First-principles data

| Formula | Space group | Method | Result |
|---|---|---|---|
| SC16 GaAs | Pa-3 | r2SCAN | absorptive part of the interband relative permittivity at 3 eV 21; absorptive part of the interband relative permittivity at 5 eV 15 |
| NiRuIn2 | P4/mmm | r2SCAN | absorptive part of the interband relative permittivity at 0.5 eV 23; absorptive part of the interband relative permittivity at 0.75 eV 27; absorptive part of the interband relative permittivity at 1 eV 28; absorptive part of the interband relative permittivity at 1.25 eV 26; absorptive part of the interband relative permittivity at 1.5 eV 22; absorptive part of the interband relative permittivity at 2 eV 13 |
| TiCrGe | P-62m | r2SCAN | absorptive part of the interband relative permittivity at 3 eV 14; absorptive part of the interband relative permittivity at 5 eV 9.4 |
| SrCaCuGa | Amm2 | r2SCAN | absorptive part of the interband relative permittivity at 3 eV 5.9; absorptive part of the interband relative permittivity at 5 eV 4.4 |